Calculated properties

1. melt-quenched amorphous InGaZnO4 (quench rate 3 K/ps), O atom (bonded to 2 In, 1 Ga and 1 Zn; 3.12 Å from the defect) at an O vacancy holding one H (charge -1; as H on metal; the missing O was bonded to 1 In, 1 Ga and 1 Zn; nearest metals In at 1.7 Å, Ga at 1.8 Å, Zn at 2.1 Å, Zn at 2.8 Å and Ga at 3.1 Å): r2SCAN (remark: such values missed their lab check; a learned potential made the glass; metals trap two of the electrons, and in HSE06 such forms are almost never as stable as charge +1) ¹⁷O quadrupolar coupling constant C_Q -2.26 MHz, EFG tensor asymmetry 0.43